formula, space group, system, method, remark, result
rhombohedral BiAlO₃, R3c, "Ti dopant on a Bi site, 1-in-8 replacement", mBJ, -, net spin magnetization integrated over the cell 1 Bohr magnetons; max. atomic spin moment m_s 0.885 Bohr magnetons
beta-TeO₃, -, "B dopant on a Te site, 1-in-8 replacement", PBEsol+SOC, -, net spin magnetization integrated over the cell 1 Bohr magnetons; max. atomic spin moment m_s 0.378 Bohr magnetons; magnitude of the largest atomic orbital magnetic moment 0.000 Bohr magnetons
Al₄CN₂O, I4̄2m, "neutral N monovacancy, 40 atoms/cell", AM05, doubtful, net spin magnetization integrated over the cell 0.000 Bohr magnetons; max. atomic spin moment m_s 0.000 Bohr magnetons
Li₃IrO₄, P1̄, "neutral Ir on the Li site (site 2 of 2), 32 atoms/cell", DFT-r2SCAN, doubtful, net spin magnetization integrated over the cell 0.123 Bohr magnetons; max. atomic spin moment m_s 0.845 Bohr magnetons
Gd₃AlO, C222, "Pb dopant on an Al site, 1-in-6 replacement", HISS, -, net spin magnetization integrated over the cell 0.040 Bohr magnetons; max. atomic spin moment m_s 7.105 Bohr magnetons
24R-SiC, -, "W dopant on a Si site (site 4 of 8), 4.17% W substitution", DFT-PBEsol, -, net spin magnetization integrated over the cell 2 Bohr magnetons; max. atomic spin moment m_s 0.730 Bohr magnetons
AsP, -, "Ge substituting for As in a sheet, 6.25% Ge", SOGGA, -, net spin magnetization integrated over the cell 1 Bohr magnetons; max. atomic spin moment m_s 0.215 Bohr magnetons
Ca₂SnO₄, Imma, "vanadium dopant on a Sn site, 1-in-4 replacement", r2SCAN+rVV10, -, net spin magnetization integrated over the cell 1 Bohr magnetons; max. atomic spin moment m_s 0.850 Bohr magnetons
LaScNiS3, P21/m, "neutral S vacancy (6-fold site), 24-atom cell", PBE0, -, net spin magnetization integrated over the cell 0.000 Bohr magnetons; max. atomic spin moment m_s 0.013 Bohr magnetons
FrAt, Pm3̄m, "neutral Fr self-interstitial, 32 atoms/cell", DFT-HSE06, doubtful, net spin magnetization integrated over the cell 1 Bohr magnetons
majindeite (Mg₂Mo₃O₈), -, "Fe dopant on a Mg site (4-fold site), 1-in-4 replacement", B1WC, -, net spin magnetization integrated over the cell 4 Bohr magnetons
A-type Y₂O₃, -, "Ti dopant on an Y site, 1-in-18 replacement", r2SCAN+D3(BJ), -, net spin magnetization integrated over the cell 1 Bohr magnetons; max. atomic spin moment m_s 0.746 Bohr magnetons